Within PET-MAD-S 1.6 (machine-learned potential), orthorhombic LaPd3Sn intermetallic (Imma, No. 74) is found to have a Debye characteristic temperature from elastic data of 212.8 K.

Within HSE06, neutral selenium on the tungsten site (SeW) (site 1 of 3) in trigonal ordered W0.75Mo0.25Se0.25Te1.75 (P3m1, No. 156) (36-atom supercell, referenced to the pure elements) (remark: doubtful: it includes the strain energy of another functional's geometry) is found to have an energy of formation of 3.4 eV.

Within r2SCAN+rVV10, Cd substituting for Ir in Sr4IrO6 (R-3c) (1 in 4) is found to have a total spin moment per cell of 5 μB and a max. atomic spin moment ms of 0.832 μB.

A neutral tin monovacancy (VSn) in a sheet of copper tin chloride (Cu2SnCl6) (36 atoms/cell) was studied in vdW-DF2, where its total spin moment per cell equals 4 μB and its max. atomic spin moment ms equals 0.372 μB.

A zirconium-on-aluminum substitution (ZrAl) in chalcopyrite silver aluminum selenide (1/10 substitution) was studied in LDA, where its total spin moment per cell equals 0.926 μB and its max. atomic spin moment ms equals 0.816 μB.

An atomically thin sheet of Hf2TiS4Se2 was studied in HSE06, where its ionisation energy equals 6.3 eV.

Within PBEsol, monoclinic titanium tantalum niobium carbide (TiTa3NbC5) (Cm, No. 8) is found to have an average DOS within approximately ±0.4 eV of the Fermi level of 0.301 states/eV per atom.

Within rMS-RPBEl, a neutral W vacancy in Ta2W2Ru (I4/mmm) (25-atom cell) is found to have an average DOS within approximately ±0.4 eV of the Fermi level of 0.617 states/eV per atom.